{"formula": "In2ZrCl6", "sg": "Fm-3m", "xc": "the Bethe-Salpeter equation (on r2SCAN's bands)", "BSE binding energy of the lowest singlet exciton [eV]": 0.691, "E(first bright exciton) − E(S_1) [meV]": 208, "first bright exciton's total oscillator strength [per nm³]": 0.68, "exciton singlet–triplet splitting [meV]": 58.8}
{"formula": "Cd1 K4 P2", "sg": "R-3m", "xc": "G0W0 with spin-orbit coupling", "theoretical electronic band gap [eV]": 2.0}
{"formula": "L12 TiPd3", "xc": "DFT (r2SCAN)", "magnetic moment [μB per atom]": 0.0}
{"formula": "ErNbO4", "sg": "I41/amd", "xc": "DFT (r2SCAN)", "V/N [Å3/atom]": 14}
{"formula": "H1 Na1 Pd1", "sg": "P-6m2", "xc": "phonons alone in PBEsol, at 300 K", "electron mean free path at 300 K [nm]": 22.4}
{"formula": "Ra1 Sn5", "sg": "P6/mmm", "xc": "DFT (r2SCAN)", "magnetic moment [μB per atom]": 0.0}
{"formula": "Ca1 F1 Ni1 P1", "sg": "P4/nmm", "xc": "DFT (r2SCAN)", "V/N [Å3/atom]": 15}
{"formula": "P2 Pb2 Se6", "sg": "R-3", "xc": "r2SCAN+rVV10", "V/N [Å3/atom]": 28}
{"formula": "ZrTeSe", "sg": "P3m1", "xc": "optB86b-vdW", "volumetric mass density [g/cm3]": 5.98, "energy relative to competing phases [meV atom⁻¹]": 2, "N(E_F) [per eV per atom]": 0.22}
{"formula": "Mg3 N1 Nb1 O4", "sg": "P1", "xc": "DFT (r2SCAN)", "magnetic moment [μB per atom]": 0.0}
{"formula": "Cu1 Sc1 Te2", "sg": "Fd-3m", "xc": "hybrid DFT (HSE06)", "theoretical electronic band gap [eV]": 0.0}
{"formula": "Cs2PdC2", "sg": "P-3m1", "xc": "r2SCAN+rVV10 with independent particles and HSE06's gap, where absorption reaches 1 per μm", "remark": "by direct transitions alone, 0.07 eV above the indirect gap", "E(α = 1 μm⁻¹) [eV]": 2.65}
{"formula": "Au1 O6 Pb2 Sr1", "sg": "Cmmm", "xc": "DFT (r2SCAN)", "formation energy per atom [eV atom⁻¹]": -1.3}
{"formula": "Bi2Ti2Po2S3", "sg": "P-6m2", "case": "wavelength: 633, thickness: 10", "xc": "DFT (r2SCAN)", "C* (CIE L*C*h)": 15, "solar absorptance of a flat surface [%]": 28, "visible light transmission (VLT) at 10 nm film thickness [%]": 42, "bandwidth of hyperbolic dispersion [eV]": 0.19, "reflectance difference between polarizations at 633 nm [points]": 44}
{"formula": "BaGeH", "sg": "Cmcm", "xc": "DFT (r2SCAN)", "V/N [Å3/atom]": 24}
{"formula": "Cl1 Li1 Mg1 S1", "sg": "P4/nmm", "xc": "DFT (r2SCAN)", "magnetic moment [μB per atom]": 0.0}
{"formula": "Hg3Ga2Te5Br2", "sg": "Amm2", "xc": "r2SCAN with spin-orbit coupling", "VB-edge spin splitting Δ_v from r2SCAN [meV]": 64, "Rashba parameter at the VBM (r2SCAN) [eV Å]": 1.62, "r²SCAN VB-edge uniaxial spin fraction [%]": 97, "r2SCAN overall share of valence-band-edge spins along a single axis [%]": 96, "r2SCAN spin splitting at the conduction band minimum [meV]": 38}
{"formula": "Tl2CaHfS4", "sg": "C2/c", "xc": "r2SCAN+rVV10", "electron density-of-states effective mass [m0]": 1.08, "lightest principal electron mass [m0]": 0.82, "effective electron mass m_n* in the direction of largest mass [m0]": 1.15, "energy of the next band above the CBM at the same k-point, relative to the CBM [eV]": 0.19, "DOS effective mass m_d* for holes [m0]": 0.39, "effective hole mass m_h* along the direction of smallest mass [m0]": 0.18}
{"formula": "F1 O2 Rb1 Te1", "sg": "P2_1/m", "xc": "hybrid DFT (HSE06)", "theoretical E_g (direct) [eV]": 4.39}
{"formula": "Na2ThTi3O9", "sg": "P21/c", "xc": "DFT (r2SCAN)", "magnetic moment [μB per atom]": 0.0}
{"formula": "Y6B7F6", "sg": "Amm2", "case": "compare: mixture", "xc": "LDA against the same mixture", "formation energy with respect to competing phases (LDA) [meV atom⁻¹]": 73}
{"formula": "F1 Nb3 O7", "sg": "Cmm2", "xc": "r2SCAN with independent particles and HSE06's gap, where absorption reaches 1 per μm", "remark": "by direct transitions alone, 1.04 eV above the indirect gap", "E(α = 1 μm⁻¹) [eV]": 4.48}
{"formula": "CoCuAl2", "sg": "Fm-3m", "xc": "DFT (r2SCAN)", "magnetic moment [μB per atom]": 0.0}
{"formula": "Al3 Rb1 Te5", "sg": "Cm", "xc": "r2SCAN+rVV10", "V/N [Å3/atom]": 35}